With GFN1-xTB (tight binding), we obtain for NbMoS3Se [P3m1] (remark: without LO-TO splitting) an ω_max(Γ) of 390 cm^-1.

With DFT-HSE06, we obtain for WS2 [P6_3/mmc] ((0001) in-plane biaxial strain of +3.6%) a calculated energy gap of 1.00 eV. In experiments on unstrained WS2 (2H, P63/mmc), the band gap is 1.4 eV (bulk, indirect).